- FrGaCr2O8 (P-3): r2SCAN+U electric field gradient (EFG) Vzz at chromium nuclei -0.041 ×10²¹ V/m², asymmetry parameter of the electric field gradient at Cr 0.00, Cr NQCC (absolute value) 0.147 MHz, highest-frequency Cr NQR line 0.074 MHz
- La4YAu5 (P4/mmm): DFT-r2SCAN (remark: metallic, and in good metals electrons carry most of the heat) Pugh's ratio B/G 3.55, longitudinal speed of sound 3.16 km s⁻¹, shear wave velocity 1.43 km s⁻¹, Debye-averaged speed of sound 1.61 km s⁻¹, Debye characteristic temperature 162 K, minimum lattice thermal conductivity κ_min 0.38 W/m·K